DFT results

## amorphous InGaZnO4, O atom (bonded to 3 Ga; 3.82 Å from the defect) at an O vacancy (charge 0; the missing O was bonded to 2 In and 1 Zn; nearest metals In at 1.8 Å, In at 1.8 Å, Zn at 2.9 Å, Zn at 3.4 Å and Ga at 3.6 Å)
r2SCAN meta-GGA results
remark: not checked against measurements; a learned potential made the glass; with the core hole its sign may differ
initial-state ΔBE(O 1s) vs. the O mean in the defect-free film: 0.86 eV
O 1s binding energy shift in the initial-state approximation, relative to the same atom without the defect: 0.14 eV